Simulation summary

1. Be3Al2C3 (R3m): DFT-HSE06 calculated band gap 2.18 eV
2. (001) tetragonal Cu3GaTe4 surface (I-42m): r2SCAN+rVV10 work function 5.36 eV
3. Y4CoSi2 (P-3): DFT-r2SCAN (remark: the magnetic order is undecided) largest atomic moment 1.70 μB, magnetisation 0.00 T, size of the spin polarisation at Fermi level 0.00 %, lead of parallel spins over the best other order -4 meV per magnetic atom
4. orthorhombic CsAuHg (Pnma): DFT-HSE06 calculated band gap 1.14 eV